A (20-1) slab of Ga2Se5 (space group C2/m, monoclinic) was studied in r2SCAN+rVV10, where its specific surface energy equals 0.15 J/m2. The (10-1) surface of BeGeAsP (space group Cc) was studied in r2SCAN (remark: may be polar), where its specific surface energy equals 1.15 J/m2. The (0001) surface of Rh3CuAl2 (space group P-3m1) was studied in r2SCAN, where its specific surface energy equals 2.45 J/m2. Within r2SCAN, a (103) slab of AgCuCdSiTe4 (space group I-4, tetragonal) (remark: may be polar) is found to have a specific surface energy of 0.37 J/m2. Within r2SCAN+rVV10, a (011) slab of WF6 (space group Pnma, orthorhombic) is found to have a specific surface energy of 0.13 J/m2. A (0001) slab of CaCdSeS (space group P3m1, trigonal) was studied in r2SCAN+rVV10, where its specific surface energy equals 0.47 J/m2. The (010) surface of ZrMoO5 (space group C2/c) was studied in r2SCAN, where its specific surface energy equals 0.53 J/m2. The (100) surface of Ti6InBi (space group Pm-3) was studied in r2SCAN, where its specific surface energy equals 1.54 J/m2. A (100) slab of Mn(BF4)F (space group C2/c, monoclinic) was studied in r2SCAN+U, where its specific surface energy equals 0.26 J/m2. Within r2SCAN+U, a (001) slab of Zn3Ni4Sb2O12 (space group C2/c, monoclinic) is found to have a specific surface energy of 1.20 J/m2. A (118) slab of ordered Cd0.2Zn0.8O (space group I-4m2, tetragonal) was studied in r2SCAN, where its specific surface energy equals 1.20 J/m2. A (100) slab of Al5As3Se3 (space group Cm, monoclinic) was studied in r2SCAN (remark: may be polar), where its specific surface energy equals 0.76 J/m2. A (110) slab of Sr3P14 (space group P2_1/c, monoclinic) was studied in r2SCAN, where its specific surface energy equals 0.34 J/m2. Within r2SCAN, a (310) slab of Mn3Pt7 (space group C2/m, monoclinic) is found to have a specific surface energy of 1.85 J/m2. A (321) slab of Sc12Co6Al (space group Im-3, cubic) was studied in r2SCAN, where its specific surface energy equals 1.51 J/m2. A (0001) slab of alpha-GaGeTe was studied in r2SCAN+D4, where its specific surface energy equals 0.11 J/m2.